- tetragonal FeCo₄ [I4/mmm]: EAM (force field) elastic stiffness coefficient c44 100.2 GPa, Hill-averaged Poisson ratio 0.354, polycrystalline P-wave velocity 5.205 km/s, v_t (polycrystal) 2.471 km/s, Debye characteristic temperature from elastic data 369.6 K
- CdHg5S5Se [P3m1]: MACE-MPA-0 (machine-learned potential) elastic stiffness coefficient c44 11.70 GPa, Hill-averaged Poisson ratio 0.362
- hexagonal ThCoPb [P6̄2m]: PET-OMat-S (machine-learned potential) elastic stiffness coefficient c44 51.67 GPa, highest Γ-point phonon frequency of the simulation cell 192.4 cm^-1, Hill-averaged Poisson ratio 0.335, polycrystalline P-wave velocity 3.534 km/s, v_t (polycrystal) 1.762 km/s, Debye characteristic temperature from elastic data 209.2 K
- ferroelectric LiTaO₃: PET-OMat-S (machine-learned potential) elastic stiffness coefficient c44 89.01 GPa, Hill-averaged Poisson ratio 0.221, polycrystalline P-wave velocity 5.735 km/s, v_t (polycrystal) 3.434 km/s, Debye characteristic temperature from elastic data 511.4 K [observed: C44 = 96.8 GPa (single crystal, 298 K), Poisson's ratio = 0.207 (trigonal, 298 K, Hill average of single-crystal elastic constants), longitudinal speed of sound = 6.19 km/s, transverse speed of sound = 3.514 km/s (trigonal, 298 K, Hill average of single-crystal elastic constants), Debye temperature = 504 K (single crystal, from elastic constants, tantalum-rich crystal, from measured elastic constants)]